Computed values

crystal & space group & theory & remark & energy of mixing from Zr3O2 and Zr3N2 in the R-3c structure [meV/atom] \\
\hline
rhombohedral Zr$_{6}$O$_{3}$N & R3 & BLYP & doubtful: it includes the strain energy of another functional's geometry & -9.381 \\